First-principles data

* rock-salt thulium phosphide: r2SCAN (remark: metallic, and in good metals electrons carry most of the heat) bulk-to-shear modulus ratio 1.36, longitudinal sound velocity 4.98 km s⁻¹, S-wave velocity VS 3.04 km s⁻¹, Debye-averaged speed of sound 3.36 km s⁻¹, T_Debye 358 K, minimal lattice thermal conductivity (k_min) 0.79 W/(m K)
* monoclinic C₈H₁₇BrN₂ (P2₁): r²SCAN+rVV10 4p orbital population per Br atom (occupied states) 5.7, VBM-referenced center of mass of the occupied Br 4p partial DOS -0.34 eV
* hexagonal BaRh₆SiSb₃ (P6̄m2): r2SCAN L* value 78, CIELAB red-green coordinate a* -1, CIELAB b* 0.00, C* value in CIELAB color space 1
* orthorhombic lithium nickel phosphate (LiNiPO₄) (Cmcm): r²SCAN+U 3d orbital population per Ni atom (occupied states) 8.2, VBM-referenced center of mass of the occupied Ni 3d partial DOS -2.67 eV, 3p orbital population per P atom (occupied states) 1.1, VBM-referenced center of mass of the occupied P 3p partial DOS -5.70 eV, 2p orbital population per O atom (occupied states) 5.1, VBM-referenced center of mass of the occupied O 2p partial DOS -3.45 eV
* tetragonal calcium tungstate (CaWO₄) (I4₁/amd): r2SCAN conduction-band effective mass parallel to the ab plane 1.3 m0, electron effective mass along [001] 1.1 m0
* rhombohedral Zr₃Fe₈Al (R3m): r2SCAN B0 141 GPa
* orthorhombic IrGaB (Cmcm): r2SCAN imaginary part of the interband dielectric function at 3 eV 16, imaginary part of the interband dielectric function at 5 eV 13
* RbPTeSe3 (C2/m): r²SCAN+rVV10 electric field gradient (EFG) Vzz at tellurium nuclei -89.0 ×10²¹ V/m², electric field gradient asymmetry η at the tellurium nucleus 0.66
* BaRuRhP2 (I-4m2): r2SCAN B0 100 GPa
* tetragonal LiSr₂CoN₂ (P4₂/mnm): r2SCAN bulk-to-shear modulus ratio 2.04, longitudinal sound velocity 5.23 km s⁻¹, S-wave velocity VS 2.85 km s⁻¹, Debye-averaged speed of sound 3.17 km s⁻¹, T_Debye 363 K, minimal lattice thermal conductivity (k_min) 0.90 W/(m K)
* monoclinic Y₂Cu₇In₃ (P2/m): r2SCAN Y 4d PDOS at EF (states/eV/Y atom) 0.89, Cu 3d PDOS at EF (states/eV/Cu atom) 0.11, In 5s PDOS at EF (states/eV/In atom) 0.040, In 5p PDOS at EF (states/eV/In atom) 0.46
* monoclinic BaCaAlF₇ (P2/c): r2SCAN B0 69 GPa